DFT results

| Compound | Symmetry | System | Theory | Distance from Cl to its nearest atom (at the core, charge -1) [Å] | Löwdin charge of Cl (at the core, charge -1) [e] | Distance of its best site from the core's centre (charge -1) [Å] | Excess Voronoi volume of its best site in the clean core (charge -1) [%] |
|---|---|---|---|---|---|---|---|
| cadmium telluride | No. 216 | Cl interstitial at the Cd-core 30° Shockley partial dislocation, Burgers vector 1/6⟨112⟩, line along ⟨110⟩, glide plane (111), core structure: glide set, unreconstructed, one defect per 18.5 Å of line | r²SCAN | 2.59 | -0.72 | 1.4 | 7.1 |